DFT results

Compound	System	Functional	Remark	Thermochemical threshold energy at 0 K [eV]
the gas-phase dissociative electron attachment e⁻ + SiF3(acac) → SiF2(acac) + F⁻	acac: acetylacetonato	PBE0-D3(BJ)//ωB97X-D3(BJ)	not checked against measurements	1.65